First-principles data

DFT (LDA) predicts that Ni₆CoSb (#187) has a total magnetic moment per atom of 0.4 μ_B/atom.
DFT-PBEsol gives CuCrO₂ (#63) (+3% [100] uniaxial strain, lateral dimensions fixed) a total magnetic moment per atom of 0.0 μ_B/atom.
DFT-PBEsol gives Fe2AgAl3 (P4/mmm) a total magnetic moment per atom of 0.1 μ_B/atom.
DFT (LDA) predicts that CoAg₇ (#69) has a total magnetic moment per atom of 0.0 μ_B/atom.
DFT-PBEsol predicts that CoNiAl₂ (#8) (lattice parameters set to PtNiAl₂ values) has a total magnetic moment per atom of 0.1 μ_B/atom.
DFT-PBEsol predicts that La6IrO12 (R-3) (+2.4% uniaxial strain along [0001]) has a total magnetic moment per atom of 0.2 μ_B/atom.
DFT-HSE06 gives VInAsF₆ (#143) a total magnetic moment per atom of 0.3 μ_B/atom.
PBEsol+SOC gives WCo₂ (#227) (lattice parameters set to TaCo₂ values) a total magnetic moment per atom of 0.6 μ_B/atom.
DFT-r2SCAN gives Ba2V3O9 (P21) (-0.5% biaxial strain in the (001) plane) a total magnetic moment per atom of 0.1 μ_B/atom.
r2SCAN+rVV10+SOC predicts that V₂S₃Te (#156) has a total magnetic moment per atom of 0.4 μ_B/atom.
DFT-HSE06 gives CoNi₂Al (#166) a total magnetic moment per atom of 0.7 μ_B/atom.
HISS predicts that Co₃Si (#221) (+1.5% isotropic strain within the (111) plane) has a total magnetic moment per atom of 1.2 μ_B/atom.